Simulation summary

At the DFT-r2SCAN level, AuNa4IBrCl in P2/m shows a largest normal-mode wavenumber at the simulation cell's Brillouin-zone center of 197.3 cm-1 and a formation energy referenced to the P2/m phases of Na4AuBr2Cl and Na4AuI2Cl of -1.665 meV per atom. At the DFT-HSE06 level, RuFeCaBa3O9 in P3m1 shows a largest normal-mode wavenumber at the simulation cell's Brillouin-zone center of 780.2 cm-1, a highest spin moment of any atom of 2.709 μB and a formation energy referenced to the P-3m1 phases of Ba3CaRu2O9 and Ba3CaFe2O9 of -88.30 meV per atom. At the rVV10 level, MgGe3O4 in I4mm shows a largest normal-mode wavenumber at the simulation cell's Brillouin-zone center of 590.7 cm-1. At the DFT-r2SCAN level, Sr3OS2 in P-3m1 shows a largest normal-mode wavenumber at the simulation cell's Brillouin-zone center of 337.0 cm-1. According to rigid-ion Morse (force field), SnTi2CaSrO8 in Cm has a largest normal-mode wavenumber at the simulation cell's Brillouin-zone center of 790.6 cm-1. At the SevenNet-l3i5 (machine-learned potential) level, cubic SnBaO3 in Pm-3m shows a largest normal-mode wavenumber at the simulation cell's Brillouin-zone center of 687.8 cm-1. At the DFT-PBEsol level, Be4SeS3 in Amm2 shows a largest normal-mode wavenumber at the simulation cell's Brillouin-zone center of 610.8 cm-1 and a formation energy referenced to the P42/mnm phases of BeS and BeSe of 10.30 meV per atom. According to DFT-HSE06, YGaO2S in P4mm has a largest normal-mode wavenumber at the simulation cell's Brillouin-zone center of 666.2 cm-1. At the DFT-HSE06 level, Zr2Ti2PdPt3Si4 in Fmm2 shows a largest normal-mode wavenumber at the simulation cell's Brillouin-zone center of 359.5 cm-1 and a formation energy referenced to the P-4m2 phases of ZrTiPt2Si2 and ZrTiPd2Si2 of 0.462 meV per atom. According to MACE-MPA-0 (machine-learned potential), GaGd3C in Pm-3m has a largest normal-mode wavenumber at the simulation cell's Brillouin-zone center of 412.5 cm-1. At the DFT-HSE06 level, WPb3O6 in C2/m shows a largest normal-mode wavenumber at the simulation cell's Brillouin-zone center of 805.8 cm-1. At the DFT-r2SCAN level, Cu3Y2LaO6 in C2/m shows a largest normal-mode wavenumber at the simulation cell's Brillouin-zone center of 672.7 cm-1 and a formation energy referenced to the R-3m phases of LaCuO2 and YCuO2 of 9.261 meV per atom. At the HISS level, AlYO3 perovskite shows a largest normal-mode wavenumber at the simulation cell's Brillouin-zone center of 763.1 cm-1. At the DFT-r2SCAN level, Sc2Rb2F4BrCl3 in I4mm shows a largest normal-mode wavenumber at the simulation cell's Brillouin-zone center of 572.9 cm-1 and a formation energy referenced to the P4/mmm phases of RbScF2Cl2 and RbScF2Br2 of 2.032 meV per atom. According to CAM-B3LYP, Ti2HgZnO6 in R3 has a largest normal-mode wavenumber at the simulation cell's Brillouin-zone center of 726.1 cm-1. According to DFT-PBEsol, ZrBa6Se8 in Fm-3m has a largest normal-mode wavenumber at the simulation cell's Brillouin-zone center of 167.5 cm-1, a Poisson's ratio (Voigt–Reuss–Hill average) of 0.262, an isotropic aggregate V_P of 3.719 km s⁻¹, a transverse elastic wave velocity in the polycrystal of 2.112 km s⁻¹ and a Debye temperature from elastic wave velocities of 212.9 K.